Computed values

[r²SCAN] Ba2VMoO6 (space group Fm-3m): −Re(ε)/Im(ε) at a wavelength of 555 nm = 0.00, 555 nm reflectivity = 3 %